First-principles data

When a Zn atom (bonded to 4 O; 3.33 Å from the defect) at an O vacancy (charge 0; the missing O was bonded to 3 Ga; nearest metals Ga at 1.7 Å, Ga at 1.9 Å, Ga at 2.4 Å, Ga at 2.8 Å and Zn at 3.3 Å) in amorphous InGaZnO4 (cooled at 3 K/ps) is calculated with r²SCAN (remark: not checked against measurements; a learned potential made the glass; with the core hole its sign may differ), the initial-state Zn 1s binding-energy shift (relative to its element's mean in the defect-free film) is -0.66 eV and the initial-state Zn 1s binding-energy shift (relative to the same atom without the defect) is -0.07 eV.